DFT results

[r2SCAN+rVV10] bare GaN(10-10), surface N atom (bonded to 3 Ga, and to C of the adsorbate; 0.1 Å above the adsorbate-free surface's top heavy atom) beside reacted Pt(MeCp)Me3 (split into C8H13Pt (on Ga and N) and CH3 (on Ga)), coverage 1.01 per nm² (remark: other products may be lower): shortest bond length N-Ga = 1.92 Å, longest bond length N-Ga = 2.01 Å, bond length N-C (to the adsorbate) = 1.49 Å